Calculated properties

| formula | system | method | remark | shift in the top-electrode electron injection barrier, referenced to the stoichiometric interface [eV] |
|---|---|---|---|---|
| short-circuited RuO$_{2}$(100)/Hf$_{0.5}$Zr$_{0.5}$O$_{2}$(001)/RuO$_{2}$(100) capacitor with a polar Pca2_1 film and O-terminated electrodes | 8 cation planes thick, ordered alloy, rutile RuO2 strained to fit the film, abrupt single-domain model, polarization counted from cubic fluorite, with 1/2 N added for each outermost cation at its top interface, polarized toward the top interface | PBEsol on r2SCAN+rVV10 geometries | not checked against measurements; sensitive to spin; sensitive to spin in the reference capacitor; the reference film became distorted at an interface | 1.12 |
| shorted FeCAP made of (111)-oriented Pca21 ZrO$_{2}$ and Ru(0001) electrodes | 6 cation planes thick, hcp Ru strained to fit the film, abrupt single-domain model, polarization counted from cubic fluorite, with 1 O added for each outermost cation at its top interface, polarized away from the top interface | RPBE on r2SCAN+rVV10 geometries | not checked against measurements | 0.73 |
| short-circuited Mo(110)/wurtzite Al$_{0.67}$Sc$_{0.33}$N(0001)/Mo(110) capacitor | 8 cation planes thick, ordered alloy with zigzag chains of the rarer cation, bcc Mo strained to fit the film, single domain, with Y in place of all the outermost cations at its top interface, polarized toward the top interface | r2SCAN+rVV10 | not checked against measurements; an interface reacted | 0.34 |
| short-circuited W(110)/wurtzite Al$_{0.67}$Sc$_{0.33}$N(0001)/W(110) capacitor | 8 cation planes thick, ordered alloy with zigzag chains of the rarer cation, bcc W strained to fit the film, abrupt single-domain model, with 1/3 N removed for each outermost cation at its top interface, polarized away from the top interface | RPBE on r2SCAN+rVV10 geometries | not checked against measurements | -0.01 |